First-principles data

compound  system  theory  remark  +1/-1 CTL relative to the GaN VBM [eV]
an O vacancy with added H near the interface of Al2O3 on GaN(0001)  1.1 Å into the amorphous Al2O3 from interface 2, the N face, (000-1), of GaN against Al2O3  TASK  one site in one model; the passivant doesn't stay bonded at the defect; includes a wider rearrangement of the stack; its depth differs with its charge; the same calculation in HSE06 missed its lab check  2.91